DFT results

1. Co→Rh substitution (Co in place of Rh) at the Σ3 (111)[1-10] symmetric tilt GB in CsCl-structure RhAl, replacing Rh at the most compressed boundary site, coverage of one solute atom per 0.61 nm²: DFT (r2SCAN) (remark: not checked against measurements) segregation energy from a substitutional site in bulk RhAl (negative if bound) 0.09 eV
2. S substituting for Rh at the coincidence interface of RhAl(110) with O-terminated α-quartz SiO2(0001), substituting on the most open Rh site, one solute atom per 1.25 nm², matched at 10:6 surface cells, rotated by 0°, SiO2 strained by 0.9% and -1.1%: DFT (r2SCAN) (remark: not checked against measurements; an idealized interface, with no sites tried inside the SiO2; the partner has distorted) segregation energy from a substitutional site in bulk RhAl (negative if bound) -6.01 eV